DFT results

- CsSbO3 [Pm-3m]: DFT (PBEsol) shear modulus (Hill average) 93.46 GPa, Young's modulus (Hill average) 225.4 GPa, elastic constant C11 246.3 GPa, elastic constant C12 68.54 GPa, elastic constant C44 96.63 GPa, Poisson's ratio (Hill average) 0.206
- monoclinic Si2CGe [Cm]: RPBE density of states within about 0.2 eV of the Fermi level 0.127 states/eV per atom
- Hf4ZrAl3 [P-6m2]: DFT (PBEsol) density of states within about 0.4 eV of the Fermi level 0.774 states/eV per atom, energy of mixing from HfZr and HfAl in the P-6m2 structure -65.85 meV/atom
- monoclinic InTlP2S7 [C2]: DFT (r2SCAN) theoretical widest gap near the Fermi level 2.108 eV, theoretical gap between filled and empty levels 2.108 eV